DFT results

Formula  Space group  System  Functional  Remark  K–Si nearest-neighbour bond length for charge +2 [Å]  K dopant offset from the lattice site at q = +2 [Å]  K–Si nearest-neighbour bond length for charge +1 [Å]  K dopant offset from the lattice site at q = +1 [Å]  K–Si nearest-neighbour bond length for charge 0 [Å]  K dopant offset from the lattice site at q = 0 [Å]
tetragonal ordered Ge0.25Si0.75  P-4m2  K on the Si site, ordered alloy, 2g site coordinated by 2 Si and 2 Ge, mean distance 2.38 Å  DFT-HSE06  this charge state isn't settled  2.93  0.73  2.93  1.05  2.99  1.13